Simulation summary

the gas-phase dissociation ZrCl(OH) → Zr(OH) + Cl / ωB97M-V//ωB97X-D3(BJ) (remark: not checked against measurements; a ground state's spin is unsure) / bond dissociation energy at 0 K: 5.12 eV
bond breaking in a free ReCl molecule to give neutral Re and Cl atoms / CCSD(T)//ωB97X-D3(BJ) (remark: not checked against measurements; includes a large, rough spin-orbit shift; a ground state's spin is unsure) / bond dissociation energy at 0 K: 3.18 eV